Calculated properties

## Ba3CrO5 (P4/mmm)
DFT (PBEsol) results
bulk elastic modulus: 107 GPa

## Li4Mg2SiTe2 (P-3m1)
r2SCAN meta-GGA results
theoretical E_g (direct): 2.21 eV

## CoAsS (cobalt sulfarsenide) (P2_13), (100)-oriented surface, NM calculation
r²SCAN+rVV10 results
E_vac − E_VBM: 5.3 eV

## Ba3Cu(PF6)8 (Amm2), (001)-oriented surface
r²SCAN+rVV10 results
remark: may be polar
E_surf: 0.1 J/m^2

## MnSiAsSe (I4/m)
r2SCAN meta-GGA results
shear modulus: 8 GPa
modulus of elasticity: 22 GPa

## Fe3O2(BO3) ludwigite (Pbam)
r²SCAN+U results
heat of formation: -1.9 eV/atom

## LuHf2Ta4N8 (P2/m), He_i
r2SCAN meta-GGA results
interstitial helium binding energy: -0.56 eV
ΔV_rel(He_i): 1.8 Å3
ΔM_tot of the cell on adding one He atom: 0.00 Bohr magnetons

## NaCuMgTe2 (P3m1)
r2SCAN meta-GGA results
density ρ: 4.47 g/cc
decomposition energy ΔE_d (compound minus competing phases): 24 meV per atom
cohesive energy per atom: 3.02 eV/atom

## SnB4O7 (tin tetraborate) (Cc)
r2SCAN meta-GGA results
theoretical energy gap: 3.9 eV

## NaGeSi2BO8 (P-1)
HSE06 hybrid DFT results
theoretical energy gap: 6.4 eV

## β-lead(II) oxide (Pbcm)
r2SCAN meta-GGA results
shear modulus: 11 GPa
modulus of elasticity: 28 GPa

## Li2(NH3)2Te (C2/m)
vdW-DF3-opt2 results
density ρ: 2.20 g/cc
decomposition energy ΔE_d (compound minus competing phases): 13 meV per atom

## ordered WSe0.5S1.5 (Cmce)
r²SCAN+rVV10 results
net magnetization: 0.0 μB per atom

## Ba2Au2Bi (Immm)
r²SCAN+rVV10 results
heat of formation: -0.9 eV/atom

## Y7BiCu16O32 (P2)
HSE06 hybrid DFT results
theoretical energy gap: 1.8 eV

## Mg6V11TcO36 (Cm), (100)-oriented surface
r2SCAN meta-GGA results
E_surf: 0.6 J/m^2